Computed values

Within TASK, an O vacancy near the interface of amorphous SiO2 on amorphous InGaZnO4 (0.3 Å into the amorphous SiO2 from interface 1, at a site bonded to 1 In + 1 Si + 1 Zn) (remark: one site in one model; a metastable level in HSE06; the same calculation in HSE06 missed its lab check) is found to have an Et − Ev (+1/0), a-InGaZnO₄ of 1.57 eV.

Within HISS, an O vacancy with added NH near the a-Al₂O₃/a-InGaZnO₄ interface (in the amorphous InGaZnO₄, 1.5 Å away from interface 1) (remark: one site in one model; a metastable level in HSE06; the same calculation in HSE06 missed its lab check) is found to have an Et − Ev (+3/+2), a-InGaZnO₄ of 1.42 eV and an Et − Ev (+1/0), a-InGaZnO₄ of 1.64 eV.